Crystal & Space group & Theory & Remark & ΔE$_f$ [eV/atom] \\
\hline
Sr$_4$ScNbSe$_8$ & C2/m, monoclinic & DFT (PBEsol) & doubtful: it includes the strain energy of another functional's geometry & -1.51 \\